Calculated properties

crystal, space group, case, functional, remark, result
amorphous HfO2 with 6.7 OH per nm², -, "F atom (bonded to 2 Hf of the surface) of reacted XeF2 (split into Xe (with no bond to the surface) and 2 × F (on Hf)), coverage 0.84 per nm²", r²SCAN on r²SCAN+rVV10 geometries, "one small patch, and a learned potential made the glass; other products may be lower", "Bader atomic charge q(F) in the electronic ground state -0.77 e; final-state Bader charge of F, including the core-hole charge -0.02 e; Bader electrons gained by the adsorbate upon core-hole creation (overestimates the charge transfer) 0.23"
monoclinic ZrO2, P21/c, "As on O's site, charge 0, spin 1/2, on the O site with 3 Zr at a mean 2.09 Å, about C1 symmetry, nucleus: Zr with 6 O at 2.03 to 2.27 Å and 1 As at 2.83 Å, 2.83 Å from the atom with the most spin", DFT-HSE06, this charge is never the stable one, f-projected spin magnetization within the atom's PAW sphere 0.001 electrons
alpha-quartz germania, -, "B at the Ge position, charge +1, spin 1, about C1 symmetry, nucleus: O with 1 B at 1.56 Å and 1 Ge at 1.90 Å, with the most spin", PBEsol on HSE06 geometries, "a lower, rearranged state exists; the sign means little, as η is near 1", ¹⁷O quadrupole coupling constant -5.13 MHz
bare Mo(110) surface, -, "ordered monolayer of the carboxylic acid C13H23F3O2 (R-COOH → RCOO* + ½ H2, R = 12,12,12-trifluorododecyl), 4.77 × 10¹⁴ molecules/cm², 1 per cell", optB88-vdW on rev-vdW-DF2 geometries, "not checked against measurements; a carboxylate has bent over, and binds through its carbon too", energy of reaction per attached molecule starting from the unfunctionalised substrate and the gas (negative if downhill) -3.74 eV